Simulation summary

Within HSE06, a nitrogen-on-oxygen substitution (next to 2 Ti) in NbO9Sr3Ti2 in P-3m1 (1 in 27) is found to have a substitution energy E_sub of 2.96 eV. C substituting for N in LaNiSiN in P4/nmm (1 in 8) was studied in r2SCAN, where its substitution energy E_sub equals 2.56 eV.